Simulation summary

rVV10 run on CaSe2 (calcium selenide) in #139, under uniaxial strain of +1% in the [001] direction finished: wavenumber of the lowest-lying optical phonon at the Brillouin zone centre (negative if imaginary) = 14.25 cm^-1
DFT (PBE) run on Nb in Im-3m finished: density of states within about 0.2 eV of the Fermi energy = 1.469 states/eV per atom, mean Fermi speed = 5.747 10⁵ m/s
DFT (r2SCAN) run on TiPd2NiSi4 in Pm finished: density of states within about 0.4 eV of the Fermi energy = 0.405 states/eV per atom
DFT (PBE) run on CdZnW2O8 (cadmium zinc tungsten oxide) in #3, under uniaxial strain of -0.8% in the [001] direction finished: electron band mass = 1.61 m_e
PBE+D3(BJ) run on Mo4S3Se4Te in #8, under uniaxial strain of -1.6% in the [010] direction (remark: doubtful) finished: electron band mass = 0.57 m_e
DFT (r2SCAN) run on Ni3AuIn2 in P-3m1 finished: density of states within about 0.2 eV of the Fermi energy = 0.531 states/eV per atom
GLLB-SC run on In2Ga2SSe3, two-dimensional (2D) nanosheet, biaxially strained in plane by -1.5% finished: electron band mass = 0.29 m_e
DFT (PBE) run on intermetallic Ta2Ru3Co3 in #47, sheared by +4.5% between the [010] and [100] axes finished: density of states within about 0.2 eV of the Fermi energy = 1.096 states/eV per atom, strain energy = 14.65 meV/atom, τ = 7.762 GPa
BLYP run on Si5C3Ge2 in #119, P = 3 GPa finished: density of states within about 0.2 eV of the Fermi energy = 0.162 states/eV per atom
DFT (PBEsol) run on Pb2ZrTiO6 in P4mm (remark: doubtful) finished: electron band mass = 0.82 m_e
DFT (PBEsol) run on alpha-gallium oxide in #167, P = 15 GPa finished: computed bandgap energy = 3.34 eV; vs experimental value: Ga2O3 (α, corundum, R-3c) at ambient pressure: band gap 5.1 eV
DFT (PBE) run on alpha-quartz beryllium fluoride finished: wavenumber of the lowest-lying optical phonon at the Brillouin zone centre (negative if imaginary) = 79.14 cm^-1, orientationally averaged electronic relative permittivity εr,∞ = 1.774, mean long-wavelength refractive index = 1.332, double refraction (ne − no) = 0.003; vs experimental value: BeF2 (amorphous): refractive index 1.275 (visible light, printed wavelength doubtful)